According to r2SCAN+rVV10, an inhibitor layer of (dimethylamino)trimethylsilane (bound by SiMe3(NMe2) → SiC5H14N* + ½ H2) on Ir (111), bare (supercell area 1.59 nm², surface density 0.6 molecules per nm²) has a mean d_C-Ir at the adsorbate-surface interface of 2.11 Å, a mean d_N-Ir at the adsorbate-surface interface of 2.24 Å, a mean Bader charge of the largest adsorbed fragment of a molecule of 0.03 e and a change in the cell's dipole moment from the uninhibited surface (positive if its positive end points outward) of 0.95 e Å.